Calculated properties

Calculations on Y2NS (space group R-3m) with DFT-r2SCAN yield an electrons per atom (filled shells, Y 4d) of 1.7, a band centre from the Fermi level (filled shells, Y 4d) of -3.62 eV, an electrons per atom (filled shells, N 2p) of 4.2, a band centre from the Fermi level (filled shells, N 2p) of -3.86 eV, an electrons per atom (filled shells, S 3p) of 4.7 and a band centre from the Fermi level (filled shells, S 3p) of -5.03 eV.